{"compound": "TaCl5* dissociation to TaCl4* + Cl* over ε-TaN(10-11) with N termination", "method": "rev-vdW-DF2", "remark": "it probably has a faster way to split", "Ta-Cl bond length in the transition state (breaking bond) [angstrom]": 2.54, "ν_imag of the transition state (magnitude, slab frozen) [cm-1]": 17, "q_Bader(ads) at the TS [e]": -0.97, "ZPVE correction to the forward barrier height [eV]": 0.00}